Computed values

* layered hexagonal (held flat) AlN with In on 8.33% of the cation sites, clamped to the wurtzite phase's (0001) plane at -1% biaxial strain, one quasi-random Al44In4N48 cell: HSE06 on r2SCAN+rVV10 geometries (remark: not checked against measurements) ΔE vs. wurtzite film 548.3 meV per formula unit